Simulation summary

## orthorhombic CuGeO₃
GGA-PBEsol results
t_max (frontier d bands): 0.204 eV
spread of the on-site energies of the frontier d orbitals: 0.00 eV
frontier d-band width: 1.16 eV
electronic dimensionality from the connectivity of the dominant hopping integrals: 1